First-principles data

crystal & case & functional & remark & result \\
\hline
a-InGaO (In:Ga = 2:1) & O atom (bonded to 3 Ga at 1.84 to 2.13 Å), defect-free, quenched sample 3 & LAK on r2SCAN geometries & such values missed their lab check; a learned potential made the glass & C_Q(¹⁷O) 4.68 MHz \\
a-InZnO (In:Zn = 1:5) & O atom (bonded to 2 In and 2 Zn; 2.91 Å from the defect) at interstitial H (charge -1; as H on metal; nearest metals In at 1.8 Å, Zn at 2.7 Å, In at 2.8 Å, Zn at 2.9 Å and Zn at 2.9 Å) & HSE06 on r2SCAN geometries & such values missed their lab check; a learned potential made the glass; usually not the lowest form at this charge; includes a lasting rearrangement of the glass & C_Q(¹⁷O) -3.20 MHz \\
non-crystalline In–Ga–Zn oxide with [In]:[Ga]:[Zn] = 2:1:2 & O atom (bonded to 2 In and 2 Zn; 3.95 Å from the defect) at interstitial H (charge -1; as a hydroxyl; nearest metals Zn at 2.3 Å, Zn at 2.4 Å, In at 2.4 Å, Zn at 2.5 Å and Ga at 3.3 Å) & HSE06 on r2SCAN geometries & such values missed their lab check; a learned potential made the glass; it may ionize in a larger cell; metals trap two of the electrons, and in HSE06 such forms are almost never as stable as charge +1 & C_Q(¹⁷O) -1.62 MHz \\
non-crystalline In–Ga–Zn oxide with [In]:[Ga]:[Zn] = 1:3:6 & O atom (bonded to 1 Ga and 2 Zn; 3.48 Å from the defect) at an O vacancy (charge 0; the missing O was bonded to 2 Ga and 2 Zn; nearest metals Ga at 1.5 Å, Zn at 1.6 Å, Zn at 2.3 Å, Ga at 2.7 Å and Ga at 3.5 Å) & HSE06 on r2SCAN geometries & such values missed their lab check; a learned potential made the glass; the sign means little, as η is near 1 & C_Q(¹⁷O) 4.56 MHz \\
a-InZnO (In:Zn = 1:3) & O atom (bonded to 1 In and 3 Zn; 3.05 Å from the defect) at an O vacancy (charge +2; the missing O was bonded to 1 In and 3 Zn; nearest metals Zn at 2.4 Å, In at 2.4 Å, Zn at 2.5 Å, Zn at 2.7 Å and Zn at 2.9 Å) & r²SCAN & such values missed their lab check; a learned potential made the glass & C_Q(¹⁷O) 3.17 MHz; quadrupolar asymmetry parameter η$_{Q}$ 0.67 \\
non-crystalline In–Ga–Zn oxide with [In]:[Ga]:[Zn] = 10:1:1 & O atom (bonded to 2 In and 1 Ga; 3.01 Å from the defect) at an O vacancy (charge +2; the missing O was bonded to 4 In; nearest metals In at 2.3 Å, In at 2.5 Å, In at 2.5 Å, In at 3.1 Å and In at 3.6 Å) & r²SCAN & such values missed their lab check; a learned potential made the glass & C_Q(¹⁷O) 4.18 MHz; quadrupolar asymmetry parameter η$_{Q}$ 0.76 \\
a-GaZnO (Ga:Zn = 1:2) & O atom (bonded to 1 Ga and 2 Zn; 3.93 Å from the defect) at interstitial H (charge +1; as a hydroxyl; nearest metals Zn at 2.3 Å, Zn at 2.4 Å, Ga at 2.5 Å, Zn at 2.5 Å and Zn at 2.5 Å) & HSE06 on r2SCAN geometries & such values missed their lab check; a learned potential made the glass & C_Q(¹⁷O) -4.37 MHz \\
a-InGaO (In:Ga = 1:2) & O atom (bonded to 2 In and 2 Ga; 3.16 Å from the defect) at an O vacancy holding one H (charge +1; as H on metal; the missing O was bonded to 3 Ga; nearest metals Ga at 1.6 Å, Ga at 2.8 Å, Ga at 2.9 Å, In at 3.1 Å and Ga at 3.5 Å) & HSE06 on r2SCAN geometries & such values missed their lab check; a learned potential made the glass; the sign means little, as η is near 1 & C_Q(¹⁷O) 1.90 MHz \\
a-GaZnO (Ga:Zn = 1:5) & O atom (bonded to 1 Ga and 3 Zn at 1.83 to 2.44 Å), defect-free, quenched sample 7 & r2SCAN with semicore states & such values missed their lab check; a learned potential made the glass & C_Q(¹⁷O) 3.51 MHz \\
a-InZnO (In:Zn = 5:1) & O atom (bonded to 2 In and 2 Zn; 3.38 Å from the defect) at interstitial H (charge -1; as a hydroxyl; nearest metals Zn at 2.5 Å, Zn at 2.7 Å, In at 2.8 Å, In at 2.8 Å and In at 2.9 Å) & r²SCAN & such values missed their lab check; a learned potential made the glass; it may ionize in a larger cell; metals trap two of the electrons, and in HSE06 such forms are almost never as stable as charge +1 & C_Q(¹⁷O) -2.92 MHz; quadrupolar asymmetry parameter η$_{Q}$ 0.71 \\
non-crystalline In–Ga–Zn oxide with [In]:[Ga]:[Zn] = 3:2:1 & O atom (bonded to 2 In and 1 Ga; 3.66 Å from the defect) at an O vacancy (charge +2; the missing O was bonded to 2 In, 1 Ga and 1 Zn; nearest metals Ga at 2.0 Å, In at 2.1 Å, Zn at 2.2 Å, In at 2.2 Å and In at 3.4 Å) & r²SCAN & such values missed their lab check; a learned potential made the glass & C_Q(¹⁷O) 5.23 MHz; quadrupolar asymmetry parameter η$_{Q}$ 0.72 \\
non-crystalline In–Ga–Zn oxide with [In]:[Ga]:[Zn] = 1:1:4 & O atom (bonded to 1 In, 1 Ga and 1 Zn; 3.22 Å from the defect) at an O vacancy holding one H (charge +1; as H on metal; the missing O was bonded to 1 In and 3 Zn; nearest metals Zn at 1.8 Å, Zn at 1.8 Å, Zn at 2.0 Å, In at 2.4 Å and Ga at 3.6 Å) & r²SCAN & such values missed their lab check; a learned potential made the glass & C_Q(¹⁷O) 3.59 MHz; quadrupolar asymmetry parameter η$_{Q}$ 0.18 \\
am-In$_{2}$O$_{3}$ & O atom (bonded to 3 In; 3.75 Å from the defect) at an O vacancy (charge +2; the missing O was bonded to 3 In; nearest metals In at 2.2 Å, In at 2.4 Å, In at 2.6 Å, In at 3.0 Å and In at 3.4 Å) & r²SCAN & such values missed their lab check; a learned potential made the glass & C_Q(¹⁷O) 3.37 MHz; quadrupolar asymmetry parameter η$_{Q}$ 0.49 \\
a-InGaO (In:Ga = 3:1) & O atom (bonded to 3 In; 2.67 Å from the defect) at an O vacancy with one H 2.6 Å away (charge -1; as H on metal; the missing O was bonded to 3 In; the metals nearest to the vacant site are In at 1.6 Å, In at 2.2 Å, In at 2.5 Å, In at 2.8 Å and Ga at 3.0 Å) & LAK on r2SCAN geometries & such values missed their lab check; a learned potential made the glass; it may ionize in a larger cell; metals trap two of the electrons, and in HSE06 such forms are almost never as stable as charge +1 & C_Q(¹⁷O) 4.58 MHz \\
a-InGaO (In:Ga = 1:5) & O atom (bonded to 1 In and 2 Ga; 2.64 Å from the defect) at an O vacancy with one H 3.2 Å away (charge -1; as H on metal; the missing O was bonded to 3 Ga; the metals nearest to the vacant site are Ga at 1.6 Å, In at 1.8 Å, Ga at 2.1 Å, Ga at 3.1 Å and Ga at 3.4 Å) & LAK on r2SCAN geometries & such values missed their lab check; a learned potential made the glass; metals trap two of the electrons, and in HSE06 such forms are almost never as stable as charge +1; the sign means little, as η is near 1 & C_Q(¹⁷O) -5.08 MHz \\
a-GaZnO (Ga:Zn = 1:1) & O atom (bonded to 3 Ga at 1.83 to 2.11 Å), defect-free, quenched sample 7 & r2SCAN with semicore states & such values missed their lab check; a learned potential made the glass & C_Q(¹⁷O) 5.24 MHz \\